Computed values

Task: estimate the r2SCAN meta-GGA result for ruthenium monosilicide (space group I4/mmm, no. 139).
Answer: magnetic moment 0.0 μ_B/atom